compound; symmetry; case; theory; strain energy E_s [meV/atom]; applied uniaxial stress (σ > 0 for tension) [GPa]
Mg2 Pb1 Se1 Te2; Imm2; +2% strain applied along the [010] axis; DFT-r2SCAN; 0.937; 0.415